DFT results

Formula, Space group, Method, σ_abs/V for a small spherical nanoparticle in water at λ = 400–700 nm [μm²/μm³], σ_abs/V for a small spherical nanoparticle in water at λ = 700–1350 nm [μm²/μm³]
palladium selenide (Pd₅Se₂), "C2/c, monoclinic", r2SCAN, 19, 5.6